First-principles data

crystal, space group, case, method, spacing of the Mo-Mo neighbours stretched most by the load at 12.5% strain in tension [angstrom], spacing of the Mo-Mo neighbours stretched most by the load at 15% strain in tension [angstrom], spacing of the Mo-Mo neighbours stretched most by the load at 17.5% strain in tension [angstrom], spacing of the Mo-Mo neighbours stretched most by the load at 20% strain in tension [angstrom]
Mo (molybdenum), "Im-3m, No. 229", "stretched along [110], otherwise unconstrained", r²SCAN, 2.947, 2.991, 3.036, 3.082